Calculated properties

When a neutral H interstitial in TaWIr6 in P-6m2 (24-atom cell) is calculated with HSE06 hybrid DFT, the density of states within about 0.4 eV of the Fermi energy is 0.352 states/eV per atom.

When As substituting for Si in Ti3Si in Cmcm (1 in 8) is calculated with DFT-LDA, the density of states within about 0.4 eV of the Fermi energy is 1.119 states/eV per atom.

When V_Pd (q = 0) (8-fold site) in Al3 Cu1 Pd4 in No. 123 (32-atom host supercell) is calculated with OFR2, the density of states within about 0.4 eV of the Fermi energy is 0.338 states/eV per atom.

We ran BEEF-vdW on Pd_Pt in Ir3 Pt1 in No. 123 (substituted fraction x = 1/8) and found that its density of states within about 0.4 eV of the Fermi energy is 1.165 states/eV per atom.

When Ag4 Au5 In2 in No. 55 is calculated with TASK, the density of states within about 0.4 eV of the Fermi energy is 0.258 states/eV per atom.

We ran HSE06 hybrid DFT on Hf3AlCN in P-3m1 and found that its density of states within about 0.4 eV of the Fermi energy is 0.282 states/eV per atom.

When Pd_Pt (next to 8 Ni and 4 Pt) in Ni5 Pt3 in No. 65 (substituted fraction x = 1/12) is calculated with N12, the density of states within about 0.4 eV of the Fermi energy is 1.583 states/eV per atom, the spin polarization near EF is -40.46 %, the M_tot per cell is 15.76 μB and the largest on-site spin moment is 0.644 μB.

We ran rev-vdW-DF2 on Al6 Ti1 W1 in No. 12 and found that its density of states within about 0.4 eV of the Fermi energy is 0.287 states/eV per atom.